With HSE06, we obtain for the H interstitial near the interface between HfO₂/SiO₂ and Si₀.₇₅Ge₀.₂₅(001) strained to Si (0.6 Å into the amorphous SiO2 from interface 4, the lower (001) face of Si0.75Ge0.25 against SiO2, bonded to 2 Si at charge +1, bonded to 1 Si at charge -1) (remark: one site in one model; a lower state of another sort isn't counted; its depth differs with its charge; this method missed its lab check; includes rebonding) a vertical level above valence band of Si0.75Ge0.25 (charge 0 to +1) of 0.01 eV, a relaxation energy after the vertical transition (charge 0 to +1) of 0.07 eV and a mass-weighted displacement ΔQ between the charge states (+1/0) of 7.4 amu^½ Å.

Calculations on a Si dangling bond, Si_3 backbonds, near the SiO₂/Si₀.₇₅Ge₀.₂₅(001) interface with Si₀.₇₅Ge₀.₂₅ pseudomorphic to Si (0.8 Å from interface 2 on the Si₀.₇₅Ge₀.₂₅ side) with HSE06 (remark: one site in one model; this method failed its lab check on Si and SiC) yield a vertical level above valence band of Si0.75Ge0.25 (charge 0 to -1) of 0.89 eV, a relaxation energy after the vertical transition (charge 0 to -1) of 0.20 eV, a vertical level above valence band of Si0.75Ge0.25 (charge -1 to 0) of 0.37 eV, a relaxation energy after the vertical transition (charge -1 to 0) of 0.31 eV and a mass-weighted displacement ΔQ between the charge states (0/-1) of 2.4 amu^½ Å.

Calculations on a missing silicon atom near the interface of pseudomorphic Si₀.₇₅Ge₀.₂₅ on Si(001) (7.6 angstroms inside the Si₀.₇₅Ge₀.₂₅ from interface 1, at a site with 1 Ge and 3 Si bonds) with HSE06 (remark: one site in one model; this method missed its lab check; includes rebonding) yield a vertical level above valence band of Si0.75Ge0.25 (charge -1 to -2) of 1.00 eV, a relaxation energy after the vertical transition (charge -1 to -2) of 0.25 eV, a vertical level above valence band of Si0.75Ge0.25 (charge -2 to -1) of 0.48 eV, a relaxation energy after the vertical transition (charge -2 to -1) of 0.27 eV and a mass-weighted displacement ΔQ between the charge states (-1/-2) of 7.1 amu^½ Å.